DFT results

1. cubic perovskite CaNiH$_{3}$: r2SCAN formation energy per atom -0.52 eV per atom
2. Mg$_{15}$Ni$_{14}$O$_{32}$ (R32), temperature: 300: Boltzmann equation in r²SCAN+U (remark: without scattering by spins) average lattice thermal conductivity at 300 K from the Boltzmann transport equation with r2SCAN+U 9.51 W/m-K, lowest directional κ$_{L}$ at 300 K (r2SCAN+U, phonon BTE) 9.25 W/m-K, r2SCAN+U Boltzmann-transport phonon thermal conductivity anisotropy factor (highest/lowest direction) at T = 300 K 1.08
3. ordered Zr$_{0.75}$Ti$_{0.25}$N (P$\bar{3}$m1), (10$\bar{1}$1) face: r2SCAN surface energy 2.13 J m-2
4. SrSi$_{4}$O$_{9}$ (P$\bar{6}$c2), temperature: 300: r2SCAN highest principal lattice thermal conductivity (LTC) at 300 K from an r2SCAN phonon BTE calculation 6.31 W/m-K, κ$_{L}$ (avg., isotopically pure, 300 K, r2SCAN-BTE) 3.56 W/m-K, Γ$_{4ph}$/Γ$_{total}$ of heat-carrying phonons at 300 K (r2SCAN, BTE) 9.4 %, Λ$_{50}$ at 300 K (phonon BTE, r2SCAN) 3.7 nm, r2SCAN phonon thermal conductivity in the a direction at 300 K from Boltzmann transport theory 2.17 W/m-K, b-axis lattice thermal conductivity at 300 K from the Boltzmann transport equation with r2SCAN 2.17 W/m-K